Calculated properties

Q: What does HSE06 give for Ba5SrTe2O12 (P-1, triclinic)?
A: The computed band gap is 5.17 eV.

Task: estimate the r2SCAN result for Na2IrTaO6 (P2_1/c, monoclinic).
Answer: computed band gap 0.00 eV